Computed values

Q: What does r2SCAN+rVV10 give for Ga4Se4TeS (space group Imm2) (1 + 1 superlattice) (remark: doubtful: it includes the strain energy of another functional's geometry)?
A: The formation enthalpy is -0.64 eV atom⁻¹.

Q: What does PBEsol give for Ga2VPO8 (space group P-4) (2 + 2 superlattice)?
A: The photon energy at which the absorption coefficient reaches 10 μm⁻¹ is 3.785 eV, the reflectivity at 589 nm is 8.589 %, the RI at 589 nm is 1.829, the k (589 nm) is 0.000, the RI at 193 nm is 1.778 and the k (193 nm) is 0.749.

Q: What does PET-MAD-S 1.6 (machine-learned potential) give for Zr2SiGe (space group #14) (superlattice period 2 + 2)?
A: The G_H is 73.03 GPa, the Young's modulus (Voigt–Reuss–Hill average) is 182.6 GPa, the Poisson's ratio (Hill) is 0.250, the polycrystalline longitudinal sound velocity is 5.836 km/s, the speed of sound (shear waves, polycrystal) is 3.369 km/s and the θ_D from the mean sound velocity is 422.8 K.

Task: estimate the N12-SX result for Cs3Rb3TeSe5 (space group P31m) (2 + 2 superlattice).
Answer: median of the energy distribution of optical transitions 6.936 eV